Simulation summary

[PET-MAD-S 1.6 (machine-learned potential)] HfVCSi in Pmn21: bulk modulus = 155 GPa